Ba2PoMnO6 [Fm-3m], neutral Mn interstitial, 40-atom cell by r2SCAN0 (remark: not the ground state) => total spin moment m_s of the cell 17 μ_B, maximum local spin moment 3.769 μ_B